Calculated properties

- SnPbK₂O₃ in C2, (001) in-plane biaxial strain of +2%: LAK (remark: doubtful: it includes the strain energy of another functional's geometry) E_strained − E_unstrained -0.871 meV atom⁻¹
- SnGe₃Se₄, freestanding sheet, biaxially strained in plane by -1.6%: SevenNet-l3i5 (machine-learned potential) E_strained − E_unstrained 3.064 meV atom⁻¹, average in-plane stress σ_2D (+ tensile, − compressive) -0.740 N/m
- nickel disilicide in I4/mcm, (001) in-plane biaxial strain of +1.6%: GFN1-xTB (tight binding) E_strained − E_unstrained 2.436 meV atom⁻¹, half-trace of the in-plane stress tensor (compression negative) 1.753 GPa
- HfTi3N4 in C2/m, -1% biaxial strain in the (100) plane: PET-OMAD-S (machine-learned potential) E_strained − E_unstrained 2.575 meV atom⁻¹, half-trace of the in-plane stress tensor (compression negative) -4.232 GPa